Simulation summary

bare Ru(0001), Cl atom (bonded to 3 Ru of the surface) of the adsorbed product of the step WCl5 → WCl4* + Cl*, coverage 0.99 per nm² | r2SCAN+rVV10 (remark: the product may have lower forms) | shortest bond length Cl-Ru (to the surface) 2.47 Å | longest bond length Cl-Ru (to the surface) 2.48 Å | height above the adsorbate-free surface's top heavy atom 1.9 Å